r2SCAN on HSE06 geometries gives Al on Hf's site next to F on O's site in HfO2 (space group Pca21) (charge +1, spin 1/2, on the O site with 3 Hf at a mean 2.10 Å, about C1 symmetry, nucleus: Hf with 7 O at 2.01 to 2.55 Å, 2.55 Å from the atom with the most spin) (remark: a lower, rearranged state exists; the electron may be partly the host's own) an atomic spin population (Voronoi partitioning) of -0.002 electrons.